First-principles data

| compound | space group | case | functional | remark | result |
|---|---|---|---|---|---|
| CCC* → C2* + C* on Si-terminated tetragonal WSi2(112) | - | - | RPBE//rev-vdW-DF2 | not checked against measurements; the surface itself rearranges | reaction energy for separately adsorbed reactants and products 0.94 eV |
| gas-phase reaction ScPhCl2 → ScCl2 + Ph | - | - | a collision-limit estimate on ωB97M-V//PBE0-D3(BJ) | not checked against measurements | upper limit of log10 k∞ (k∞ in s⁻¹) at 200 °C -18.1; upper limit of log10 k∞ (k∞ in s⁻¹) at 300 °C -11.7; upper limit of log10 k∞ (k∞ in s⁻¹) at 400 °C -7.3 |
| 4H-SiC | - | C-site Ni (NiC), 4H, C k site, +2 charge state, off-center Ni, resembling a vacancy–interstitial pair | HSE06 (partly with r2SCAN force constants) + T-matrix | not checked against measurements; the defect's scattering is probably a little low; a weak resonance can come from the cell's size; from a small supercell, whose images affect the defect strongly | phonon frequency at the scattering resonance 3.5 THz |
| alpha-quartz SiO2 | P3221 | As on Si's site next to interstitial F, charge -1, spin 1/2, about C1 symmetry | HSE06 | this charge is never the stable one | integrated spin density summed over all As sites 0.43 electrons; integrated spin density summed over all F sites 0.09 electrons; integrated spin density summed over all O sites 0.47 electrons; integrated spin density summed over all Si sites 0.01 electrons |
| the gas-phase dissociation TiCl3(SMe) → TiCl3 + SMe | - | - | CCSD(T)//ωB97X-D3(BJ) | not checked against measurements; some of this molecule's thresholds have a large triples correction | D_0 2.87 eV |
| gaseous Re(OH) | - | name: hydroxorhenium | ωB97M-V//ωB97X-D3(BJ) | not checked against measurements | vertical ionization energy 8.00 eV; adiabatic ionization energy (AIE) 7.94 eV; EA (vertical) 0.49 eV; electron affinity (adiabatic) 0.70 eV; vertical detachment energy of the anion 1.04 eV |
| monolayer WS2 with an adsorbed Pt_6 cluster | - | most stable configuration found, no reaction with the surface | HSE06+D3(BJ)//r2SCAN+rVV10 | the same calculation in r2SCAN+rVV10 missed its lab check; the program warned about an electronic state | Eb/n relative to isolated adatoms (positive = attractive) 1.06 eV; energy released per atom on forming the adsorbed cluster from free gas-phase atoms (positive if exothermic) 3.78 eV; reaction energy for dissociation into adsorbed fragments of 4 and 2 atoms 2.16 eV |
| elementary step CH3OH* → CH3O* + H* on Br-covered Mo(110) with 6.2 preadsorbed Br atoms per nm² | - | simulation cell of 1.12 nm² in the surface plane | r2SCAN+rVV10//rev-vdW-DF2 | not checked against measurements | reaction energy for separately adsorbed reactants and products -1.46 eV |
| amorphous TiO2 surface bearing 4.1 OH groups per nm² | - | reaction O-H* + Hf(NO3)4 → O-Hf(NO3)3* + HNO3, lateral cell area: 1.46 nm² | rev-vdW-DF2//r2SCAN+rVV10 | not checked against measurements; one patch of a glass that a learned potential made | reaction energy from the separated reactants to the adsorbed products -0.81 eV; ΔE_rxn (separated reactants → separated products) -0.09 eV; byproduct desorption energy, E_des 0.72 eV |
| orthorhombic Si2ON2 | Cmc2_1 | Mg interstitial defect (Mg_i), optimal growth conditions for doping, Mg at -1.45 eV on a chemical-potential scale where the pure element is 0 | r2SCAN with HSE06 band edges | a lower state may be missing; an unsure finite-size correction; not checked against measurements | ΔEf(q = +2) with the Fermi energy at the VBM -4.02 eV; formation energy with the Fermi level at midgap 2.60 eV |
| InGaZnO4 in a low-density amorphous state at 5.53 g/cm³ | - | O atom (bonded to 3 Ga; 2.71 Å from the defect) at an O vacancy holding one H (charge -1; as H on metal; the missing O was bonded to 1 In, 1 Ga and 1 Zn; nearest metals Ga at 1.8 Å, Zn at 1.9 Å, In at 2.6 Å, Ga at 2.8 Å and Ga at 3.4 Å) | LAK on r2SCAN geometries | such values missed their lab check; a learned potential made the glass; metals trap two of the electrons, and in HSE06 such forms are almost never as stable as charge +1 | ¹⁷O C_Q 4.79 MHz |
| monoclinic HfO2 | - | Au interstitial defect (Au_i), spin magnetic moments of 1 and 0 μB in charge states +2 and +1, respectively | HISS | one charge is never the lowest (negative U); this method missed its lab check | charge-state transition level (1+/2+) referenced to the VBM 2.74 eV; charge-state transition level (1+/2+) under the CBM 3.83 eV |
| amorphous In-Zn-O with In:Zn = 1:3 | - | O atom (bonded to 1 In and 3 Zn at 1.89 to 2.41 Å), defect-free, melt-quenched sample 4 | LAK on r2SCAN geometries | such values missed their lab check; a learned potential made the glass; the sign means little, as η is near 1 | ¹⁷O C_Q -1.35 MHz |
| amorphous InGaZnO_x (In/Ga/Zn molar ratio 1/3/2) | - | O atom (bonded to 2 Ga and 1 Zn; 2.87 Å from the defect) at an O vacancy holding two H (charge +2; as one H on metal and a hydroxyl; the missing O was bonded to 1 In, 1 Ga and 2 Zn; nearest metals Ga at 1.7 Å, Zn at 2.1 Å, Zn at 2.3 Å, In at 2.8 Å and Ga at 3.5 Å) | r²SCAN | such values missed their lab check; a learned potential made the glass | ¹⁷O C_Q 4.08 MHz; asymmetry parameter of the nuclear quadrupole interaction 0.22 |
| extra Al atom in amorphous sp²-bonded BN | - | q = +1, average of the lowest-energy sites of the cells | r²SCAN | this method missed its lab check; the glass is a bond-switching model | dNN of Al 1.83 Å |
| pristine (0001) facet of α-phase Al2O3 | - | surface Al atom (bonded to 3 O, and to I of the adsorbate; 0.4 Å above the adsorbate-free surface's top heavy atom; one of 3 alike) beside reacted HfI4 (split into HfI3 (on Al and O) and I (on Al)), adsorbed at an areal density of 0.73/nm² | r2SCAN+rVV10 | other products may be lower | minimum Al–O bond length 1.68 Å; largest bonded Al–O distance 1.82 Å; Al–I(ads) bond length 2.65 Å |